Computed values

BEEF-vdW run on Ti6Bi2N, thin film exposing the (0001) face, film thickness ~14 Å, plane indexed on the ordered lattice, Sc replacing the outermost Bi atoms finished: spin polarisation near the Fermi level = 4.48 %, largest spin moment on one atom = 0.509 μB
PBEsol run on MgTaPt2 (P4/mmm), (110) slab, 8.1 Å thick film finished: work function = 4.56 eV
SCAN+rVV10 run on Rh2InSn (I4/mmm), (100) slab, 6.5 Å thick film finished: work function = 4.67 eV
optB86b-vdW run on VW2GeSi5 (Fmm2) finished: calculated band gap = 0.00 eV
r2SCAN run on K5AuP2 (R-3m) finished: calculated smallest direct gap = 1.665 eV
PBEsol run on InGa2AsSb2 (P3m1), Sn substituting for Sb (next to 1 Ga and 3 In), 1 in 8 finished: substitution energy = 0.43 eV
MEAM (force field) run on Pd7Cu5 (C2/m) finished: bulk modulus = 163 GPa
HSE06 run on Ti3Co2Ga3 (P-62m), (10-10) slab, 22.8 Å thick film finished: density of states within about 0.2 eV of the Fermi level = 0.368 states/eV per atom
r2SCAN run on Sc4AsSe4 (I4/m), (001) slab, 8.1 Å thick film finished: density of states within about 0.2 eV of the Fermi level = 0.356 states/eV per atom
r2SCAN run on NiAs-type AlP finished: lattice constant a = 3.594 Å, lattice constant c = 5.698 Å
r2SCAN run on La5PAs4 (Immm) finished: bulk modulus = 71 GPa
rev-vdW-DF2 run on HfZr2SSe3Te2 (Cm) finished: calculated band gap = 0.00 eV
LDA run on Cu2AlBS4 (I-4), (100) surface, 7.6 Å film (remark: doubtful: it includes the strain energy of another functional's geometry) finished: surface energy = 1.30 J/m2
HSE06 run on GeSi13 (Cm), phosphorus-on-silicon substitution (site 7 of 7), site fraction 1/65 finished: substitution energy = 0.45 eV
r2SCAN run on CsTl2NbTe4 (I-42m), (001) slab, 9.0 Å thick film finished: ionization energy = 5.51 eV
HISS run on Ta2MoSi2C5 (P3m1) finished: density of states within about 0.4 eV of the Fermi level = 0.323 states/eV per atom
r2SCAN run on Cs3ZnH5 (I4/mcm), gold-on-zinc substitution, site fraction 1/4 finished: net spin moment of the cell = 1 μB, largest spin moment on one atom = 0.172 μB
HSE06 run on Ti2WP2 (P4/mbm) finished: density of states within about 0.4 eV of the Fermi level = 0.415 states/eV per atom, shear modulus (Hill average) = 119.2 GPa, Young's modulus (Hill average) = 298.8 GPa, elastic constant C11 = 360.8 GPa, elastic constant C12 = 108.8 GPa, elastic constant C13 = 141.2 GPa
r2SCAN+D3(BJ) run on Sr2ZnO3 (C2/c) finished: formation energy = -2.58 eV/atom
LDA run on Rb3NbSe2Te2 (Fmm2) finished: formation energy = -0.92 eV/atom
PBEsol run on HfWS4 (P21), (100) slab, 16.9 Å thick film finished: mean distance to the nearest neighbour = 2.420 Å, distance between the film's outermost nuclei = 16.72 Å, shortest distance between two atoms = 2.277 Å
BEEF-vdW run on Y2Sc2GeBiTe2 (P2/m) finished: density of states within about 0.4 eV of the Fermi level = 0.393 states/eV per atom, energy of mixing from Sc4GeBiTe2 and Y4GeBiTe2 in the P2/m structure = 34.46 meV/atom
TASK run on Cd3ZnS2Se2 (Amm2), (010) slab, 5.3 Å thick film finished: ionization energy = 5.00 eV
MACE-MPA-0 (machine-learned potential) run on MoWPt4Si6 (Pm) finished: shear modulus (Hill average) = 88.80 GPa, Young's modulus (Hill average) = 233.7 GPa, highest zone-centre vibration of the computed cell = 360.2 cm⁻¹, energy of mixing from MoPt2Si3 and WPt2Si3 in the Pmc21 structure = -4.943 meV/atom, Poisson's ratio (Hill average) = 0.316, longitudinal speed of sound in a polycrystal = 5.352 km/s